Simulation summary

lone Si in polar HfO2 at Δμ(O) = −2 eV by VASP (PBEsol, Makov-Payne) (remark: Fermi level 2 eV below the conduction edge) => formation energy 1.99 eV